r2SCAN run on W3ReSi8 [P4/mmm] finished: magnetic moment per atom = 0.0 μ_B/atom
r2SCAN run on rock salt ScC [Fm-3m] finished: magnetic moment per atom = 0.0 μ_B/atom
r2SCAN run on CsScO2 [P6_3/mmc] finished: magnetic moment per atom = 0.0 μ_B/atom
PBE run on Y4Ir3 [I-43d] finished: magnetic moment per atom = 0.0 μ_B/atom
r2SCANh run on SrNbO2N [I212121] finished: magnetic moment per atom = 0.0 μ_B/atom
r2SCAN+D4 run on VCl5 [C2/m] finished: magnetic moment per atom = 0.0 μ_B/atom
r2SCAN+U run on Ca4MnO5 [P2/m] finished: magnetic moment per atom = 0.0 μ_B/atom
r2SCAN+rVV10 run on NaCrIBr2 [Pnma] finished: magnetic moment per atom = 0.8 μ_B/atom